Computed values

Pd2CuAl in Fmmm was studied in TM, where its average volume per atom equals 13 A^3/atom. Ca4PoTe3 in #221 was studied in LDA, where its average volume per atom equals 31 A^3/atom.